Q: What does r2SCAN + transition-state theory with r2SCAN vibrations give for iridium monosilicide [Pnma] (0.2 at.% Si-rich) (remark: this method missed its lab check on diffusion in compounds; the perfect crystal would probably distort at 0 K; a lower path may exist; the crystal distorts easily, so it may depend on the cell; may not be converged with the cell's size)?
A: The prefactor of the net-transport (not tracer) diffusivity of whole formula units (along b) is 4e-07 cm²/s.